Computed values

| formula | space group | system | functional | remark | VBM depth below vacuum [eV] | experimental value |
|---|---|---|---|---|---|---|
| Sc₃InGaN₅ | Imm2 | (010) slab, film 4.5 angstroms in thickness | MS0 | - | 4.10 | - |
| CdO | P63/m | (0001) surface, 7.4 Å film | vdW-DF2 | - | 6.22 | - |
| BaBi₂O₆ | P3̄1m | (112̄0) slab, film 11.2 angstroms in thickness | DFT (LDA) | - | 7.22 | - |
| FrLuSe₂ | R3̄m | (112̄0) slab, film 10.3 angstroms in thickness | r2SCAN+rVV10 | - | 4.15 | - |
| β-BFO | - | (100) slab, film 5.5 angstroms in thickness | DFT-r2SCAN | not the ground state | 5.15 | - |
| strontium hydride iodide (SrHI) | P4/nmm | nanosheet, 1-layer slab | rev-vdW-DF2 | - | 6.52 | - |
| gallium orthotantalate (GaTaO₄) | Pna2₁ | (010) slab, film 9.3 angstroms in thickness | DFT-r2SCAN | - | 8.33 | - |
| RbTlI₂ | R3̄m | (101̄0) slab, film 7.2 angstroms in thickness | DFT-HSE06 | - | 4.99 | - |
| In₄AlAs₃Sb₂ | R3m | (112̄0) slab, film 8.7 angstroms in thickness | DFT-r2SCAN | - | 5.06 | - |
| HgGaSbTe | R3m | (112̄0) slab, film 4.4 angstroms in thickness | r2SCAN+D3(BJ) | - | 5.23 | - |
| Sc₂CrF₈ | C2/m | (110) slab, film 10.2 angstroms in thickness | N12 | - | 5.51 | - |
| MgZn₃SeTe₃ | Cm | (010) slab, film 6.4 angstroms in thickness | DFT-r2SCAN | - | 5.78 | - |
| ordered CdSe₀.₅Te₀.₅ | Cm | (010) slab, film 6.7 angstroms in thickness | HISS | - | 6.30 | - |
| PdSe₆I₂ | P1̄ | nanosheet, 4-layer stack | DFT (LDA) | - | 5.69 | - |
| germanium carbide (GeC) | P2/m | nanosheet, 2-layer stack | HISS | - | 5.01 | - |
| In2O3 | C2/m | (001) surface, 13.2 Å film | DFT-r2SCAN | - | 6.72 | In2O3 (Ia-3): ionisation energy = 8.15 eV |